{"formula": "tetragonal GeS2", "sg": "#122", "case": "(110) slab, 9.8 Å film", "xc": "RPBE", "remark": "doubtful: it includes the strain energy of another functional's geometry", "surface energy [J/m2]": 0.34}
{"formula": "HfTiSiGe", "sg": "Pm", "case": "(010) surface, 16.5 Å film", "xc": "MACE-MPA-0 (machine-learned potential)", "surface energy [J/m2]": 1.66}
{"formula": "rhombohedral NaSn2As2", "sg": "#166", "case": "(11-20) slab, 6.1 Å film", "xc": "MACE-MPA-0 (machine-learned potential)", "surface energy [J/m2]": 0.46}
{"formula": "tetragonal RhPd", "sg": "#123", "case": "(110) slab, 9.6 Å film", "xc": "PBEsol", "surface energy [J/m2]": 2.31}
{"formula": "monoclinic Ti3CN2", "sg": "#11", "case": "(100) slab, 5.2 Å film", "xc": "MACE-MPA-0 (machine-learned potential)", "surface energy [J/m2]": 3.01}
{"formula": "L10 AgAu", "sg": "P4/mmm", "case": "(110) surface, 10.3 Å film", "xc": "RPBE", "surface energy [J/m2]": 0.87}
{"formula": "orthorhombic Ga2AlPAs2", "sg": "#44", "case": "(010) slab, 5.9 Å film", "xc": "r2SCAN", "remark": "doubtful: it includes the strain energy of another functional's geometry", "surface energy [J/m2]": 0.77}
{"formula": "orthorhombic Al2Cu", "sg": "#47", "case": "(110) slab, 6.5 Å film", "xc": "PBEsol", "surface energy [J/m2]": 1.04}